First-principles data

diamond cubic Si (Fd-3m, No. 227), H_i-C_i pair, most stable configuration of each charge state / DD-r2SCAN / V_rel (q = -1, EF = VBM): 6.3 Å³ / trace of the relaxation volume tensor for q = -1, EF at the CBM: 9.0 Å³ / lowest (most negative or least positive) strain derivative of the formation energy among defect orientations, (001) biaxial tension, charge state -1, Fermi level at the valence band maximum: -144 meV/% / max. slope of formation energy vs. (001) biaxial tensile strain across orientational variants of the defect, q = -1, EF = VBM: 131 meV/% / dE_f/dε for uniaxial stress ∥ [110] (ε > 0 in tension, q = -1, EF = E_VBM, min. over orientations): -77 meV/% / max ∂E_form/∂ε for [110] uniaxial stress, tension positive, maximum taken over orientations, charge state q = -1, εF = VBM: 107 meV/%
cubic GaP (F-43m, No. 216), As_Ga at the (111) CTB, twinned by rotation, not reflection, net charge 0 / r2SCAN (VASP) / relaxation volume far from the fault: 9.0 Å³
face-centered cubic Au, Ru_Au / RPBE (remark: the same calculation in PBEsol missed its lab check) / trace of the relaxation volume tensor: -4.4 Å³ / formation energy sensitivity to equibiaxial tensile strain in the (111) plane, ∂E_form/∂ε: 19 meV/% / strain derivative of the defect formation energy under uniaxial tension along [100]: 3 meV/%
HfSiO4 (I41/amd), Sn on Hf's site, in its lowest form at each charge / HSEsol (remark: not checked against measurements) / relaxation volume in charge state 0: -1.4 Å³ / slope of the defect formation energy versus biaxial strain in the (001) plane (tensile positive) for charge state 0: 62 meV/% / formation energy change per unit tensile strain under [100] uniaxial stress, defect charge 0: 29 meV/%
zinc-blende GaAs (F-43m), vacancy of As next to a vacancy of Ga, in its lowest form at each charge / r2SCAN meta-GGA / relaxation volume in charge state 0: 0.3 Å³ / slope of the defect formation energy versus biaxial strain in the (001) plane (tensile positive) for charge state 0: -1 meV/% / minimum ∂E_form/∂ε over orientations, uniaxial tension along [110] with lateral relaxation, charge state 0: -15 meV/% / dE_f/dε for uniaxial stress ∥ [110] (ε > 0 in tension, q = 0, max. over orientations): 14 meV/%
fluorite-type NiSi2, O_i, at the energy minimum of the migration path / r2SCAN meta-GGA (remark: not checked against measurements) / trace of the relaxation volume tensor: 11.7 Å³
bixbyite In2O3 (Ia-3), Cu on In's site, in its lowest form at each charge / HSE06 hybrid DFT (remark: not checked against measurements) / V_rel (q = -1, EF = VBM): -2.8 Å³ / trace of the relaxation volume tensor for q = -1, EF at the CBM: -8.7 Å³
MnP-type NiSi, Zr_Ni / r2SCAN meta-GGA (remark: not checked against measurements) / trace of the relaxation volume tensor: 16.6 Å³ / formation energy sensitivity to equibiaxial tensile strain in the (001) plane, ∂E_form/∂ε: -167 meV/% / strain derivative of the defect formation energy under uniaxial tension along [100]: -55 meV/%